First-principles data

Q: What does r2SCAN give for M'-holmium tantalate?
A: The K$_0$ is 164 GPa.